An O atom (bonded to 2 In and 1 Ga; 3.20 Å from the defect) at an O vacancy with one H 3.1 Å away (charge -1; as H on metal; the missing O was bonded to 4 In; the metals nearest to the vacant site are In at 1.7 Å, In at 1.9 Å, In at 2.2 Å, In at 3.1 Å and In at 3.7 Å) in non-crystalline In–Ga–Zn oxide with [In]:[Ga]:[Zn] = 10:1:1 was studied in HSE06 on r2SCAN geometries (remark: such values missed their lab check; a learned potential made the glass; it may ionize in a larger cell; metals trap two of the electrons, and in HSE06 such forms are almost never as stable as charge +1), where its quadrupole coupling C_Q of ¹⁷O equals 3.53 MHz.
Within LAK on r2SCAN geometries, an O atom (bonded to 1 In and 2 Ga; 2.45 Å from the defect) at an O vacancy (charge +2; the missing O was bonded to 1 In and 2 Ga; nearest metals Ga at 2.1 Å, Ga at 2.3 Å, In at 2.4 Å, Ga at 3.1 Å and Ga at 3.2 Å) in non-crystalline In-Ga oxide of metal composition In:Ga = 1:5 (remark: such values missed their lab check; a learned potential made the glass; includes a lasting rearrangement of the glass) is found to have a quadrupole coupling C_Q of ¹⁷O of 5.81 MHz.
Within HSE06 on r2SCAN geometries, an O atom (bonded to 1 In and 2 Ga; 2.99 Å from the defect) at interstitial H (charge -1; as H on metal; nearest metals Ga at 1.5 Å, Ga at 2.8 Å, Ga at 3.0 Å, Ga at 3.3 Å and In at 3.4 Å) in amorphous In-Ga oxide (In:Ga = 1:2) (remark: such values missed their lab check; a learned potential made the glass; usually not the lowest form at this charge) is found to have a quadrupole coupling C_Q of ¹⁷O of 5.90 MHz.
Within HSE06 on r2SCAN geometries, an O atom (bonded to 3 In at 2.03 to 2.10 Å) in non-crystalline In-Ga oxide of metal composition In:Ga = 1:1 (sample 5, generated by quenching, no defect introduced) (remark: such values missed their lab check; a learned potential made the glass) is found to have a quadrupole coupling C_Q of ¹⁷O of 4.67 MHz.